{"compound": "β-Si3N4", "space_group": "P63/m", "system": "Pd on Si's site, charge -2, spin 1, about Cs symmetry, nucleus: N with 2 Si at 1.65 Å and 1 Pd at 2.06 Å, 2.06 Å from the atom with the most spin", "method": "DFT-HSE06", "nitrogen-14 hyperfine interaction tensor eigenvalue closest to zero [MHz]": 18.2, "¹⁴N principal hyperfine coupling constant (middle by magnitude) [MHz]": 18.2, "A(¹⁴N) principal value (largest in magnitude) [MHz]": 31.4, "core contribution to A_iso(¹⁴N) [MHz]": -3.97}
{"compound": "amorphous Ga-Zn-O with Ga:Zn = 1:1", "system": "O atom (bonded to 2 Ga and 1 Zn; 3.54 Å from the defect) at interstitial H (charge -1; as H on metal; nearest metals Zn at 1.6 Å, Zn at 2.2 Å, Zn at 2.4 Å, Zn at 2.8 Å and Ga at 2.8 Å)", "method": "HSE06 on r²SCAN geometries", "remark": "such values missed their lab check; a learned potential made the glass; usually not the lowest form at this charge; includes a lasting rearrangement of the glass", "¹⁷O quadrupolar coupling constant C_Q [MHz]": 4.32}
{"compound": "monoclinic HfO₂", "space_group": "P2₁/c", "system": "defect pair of a H interstitial defect and an O-site vacancy, O site, CN = 3 (Hf), d_avg = 2.08 Å, M = 0 μB (q = +3), 1 μB (q = +2)", "method": "DFT-r2SCAN", "remark": "one charge is never the lowest (negative U); the pair isn't bound at some charges; such values missed their lab check", "photoluminescence linewidth at 0 K for recombination of a conduction-band electron with the defect in charge state +3 [eV]": 0.48}
{"compound": "the reaction SiH3CH3* → CH3* + SiH3* on Co/Si-terminated CoSi(100) precovered with 3.4 CO per nm²", "system": "1.17 nm² cell", "method": "rev-vdW-DF2", "remark": "this method missed its lab check on clean surfaces' barriers; the clean surface was searched harder than the layer; the clean surface's value is doubtful", "ΔETS relative to the clean surface (gas-phase reference for both) [eV]": -0.01}